Calculations on MoCo2Ni (No. 69) with SevenNet-0 (machine-learned potential) yield a GH of 65.57 GPa, a Young's modulus E in the Hill approximation of 180.1 GPa, an elastic constant C11 of 283.1 GPa, an elastic constant C12 of 207.9 GPa, an elastic constant C13 of 216.2 GPa and an elastic constant C33 of 285.1 GPa.

Calculations on a Br dopant on a S site (Br_S) (site 2 of 6) in KP2BiS6 (No. 4) (substituted fraction x = 1/24) with r2SCAN meta-GGA yield an energy of substitution of 0.7 eV.

Calculations on a sheet of RhTeCl (C2/m) (3 layers) with r²SCAN+rVV10 yield an ionisation energy of 5.5 eV.

Calculations on the In3B2PAs4(010) surface (No. 44) (7.6 Å thin film) with DFT (PBEsol) yield a D(E) averaged from about 0.2 eV below to about 0.2 eV above EF of 0.200 states/eV per atom.